First-principles data

| compound | symmetry | case | functional | remark | result |
|---|---|---|---|---|---|
| magnesium hexafluorotitanate | P$\bar{3}$1c | - | PET-MAD-S 1.6 (machine-learned potential) | - | bulk modulus 35 GPa |
| HfCoAl$_{5}$ | P4/mmm | - | r²SCAN | - | density of states within about 0.2 eV of the Fermi level 0.303 states/eV per atom |
| Zr$_{4}$GeSSe$_{9}$ | Cm | - | r2SCAN+D3(BJ) | - | energy of formation -1.29 eV/atom |
| Zn$_{2}$GaSn | Pmma | - | MACE-MPA-0 (machine-learned potential) | - | volume 19.6 Å³/atom |
| Fe3MnSi4 | R3 | - | PBEsol | - | density of states within about 0.2 eV of the Fermi level 0.768 states/eV per atom; spin polarisation near the Fermi level -21.46 %; largest spin moment on one atom 0.496 μB |
| Fr$_{9}$Bi$_{2}$Sb | Immm | -0.75% biaxial strain parallel to (010) | r2SCAN+D4 | - | calculated band gap 0.20 eV |
| Lu$_{3}$TlC | Pm$\bar{3}$m | - | PBEsol | without LO-TO splitting | top optical phonon 387 cm-1 |
| YInPt2O7 | Imma | - | r2SCAN+rVV10 | - | hole mass (harmonic mean over directions) 1.524 m_e |